orthorhombic FeCoNi(010) (space group Imm2), film 8.8 angstroms in thickness
functional: GGA-PBEsol
magnetic moment: 1.67 μB per atom

Zr3SnO8 (space group I-42m)
functional: MACE-MPA-0+D3(BJ) (machine-learned potential)
remark: doubtful: the cell and its end members may not have kept one structure
energy of mixing from ZrO2 and SnO2 in the P42/nmc structure: -8.457 meV/atom

tetragonal KMnBi (space group P4/nmm), V_Mn× defect, relative to the pure elements, supercell of 24 atoms
functional: optB88-vdW
remark: doubtful: it includes the strain energy of another functional's geometry
formation energy: 0.45 eV

monoclinic Cd2Hg2SeTe3 (space group Cm)
functional: r²SCAN
energy of mixing from Cd4SeTe3 and Hg4SeTe3 in the Cm structure: 3.594 meV/atom

Li3SbS3 (space group R-3), neutral H interstitial, 28-atom cell
functional: GGA-PBEsol
largest shift of a host atom: 0.429 Å

trigonal In3P2Sb(11-20) (space group P3m1), film 6.5 angstroms in thickness
functional: GGA-PBEsol
surface energy: 0.55 J/m²

cubic palladium monogermanide (space group P2_13)
functional: PET-OMAD-S (machine-learned potential)
formation energy: -0.42 eV per atom

B1 zinc(II) oxide(110), film 9.1 angstroms in thickness
functional: r²SCAN
remark: doubtful: it includes the strain energy of another functional's geometry
surface energy: 1.75 J/m²

orthorhombic FeNi2(110) (space group Pmmm), film 4.0 angstroms in thickness
functional: GGA-PBEsol
work function: 5.03 eV

trigonal SnSi2CGe2 (space group P3m1)
functional: SevenNet-0 (machine-learned potential)
shear modulus (Hill average): 24.58 GPa
Young's modulus (Hill average): 65.69 GPa
elastic constant C11: 87.68 GPa
elastic constant C12: 46.95 GPa
elastic constant C13: 53.65 GPa
elastic constant C33: 133.8 GPa

Hf2TiCN2 (space group I4mm)
functional: GGA-PBEsol
lattice constant a: 3.157 Å
lattice constant c: 13.34 Å

WTiSi4 (space group P-1)
functional: rVV10
density of states within about 0.4 eV of the Fermi level: 0.337 states/eV per atom

K3NaCr2O8 (space group P-3m1), Sr substituting for K (14-fold site), 1 in 6
functional: GGA-PBEsol
net spin moment of the cell: 1 μB
largest spin moment on one atom: 0.538 μB

orthorhombic WMoSi4 (space group Cmmm)
functional: GGA-PBEsol
density of states within about 0.4 eV of the Fermi level: 0.124 states/eV per atom

monoclinic SiGe5N8 (space group Cc)
functional: r²SCAN
formation energy: -0.35 eV per atom

hexagonal close-packed elemental silver(10-10), film 7.5 angstroms in thickness
functional: r²SCAN
remark: doubtful: it includes the strain energy of another functional's geometry
surface energy: 0.93 J/m²
measured: Ag (Fm-3m): mean surface energy = 1.13 J/m² (solid-vapor interface)

GeBi2S2Te2, two-dimensional structure
functional: HSE03
remark: doubtful
electron affinity: 5.09 eV

Cd6ZnS7 (space group P1)
functional: PBE0@PBE
computed widest gap near the Fermi level: 2.898 eV
computed gap between filled and empty levels: 2.898 eV

hexagonal Na2AgSn (space group P6_3/mmc)
functional: GGA-PBE
density of states within about 0.2 eV of the Fermi level: 0.556 states/eV per atom

tetragonal Ti2RuCu(110) (space group P4/mmm), film 6.5 angstroms in thickness
functional: rev-vdW-DF2
work function: 4.51 eV

orthorhombic nickel germanide(100) (space group Pnma), film 10.7 angstroms in thickness
functional: GGA-PBEsol
surface energy: 2.05 J/m²

ZrTa4C5 (space group I4/m), N substituting for C (next to 4 Ta and 2 Zr), 1 in 15
functional: GGA-PBEsol
lattice constant a: 7.087 Å
lattice constant c: 4.473 Å
mean distance from the doped site to its 6 nearest neighbours: 2.276 Å
change in volume per atom: -0.249 %

titanium monosilicide, (100)-oriented slab, thickness ≈ 10 Å, C substituted for the outermost Si
functional: GGA-PBE
work function: 2.92 eV

CdCl2, sheet, under +0.8% of biaxial strain in its plane
functional: PBE+D4
ionization energy: 8.06 eV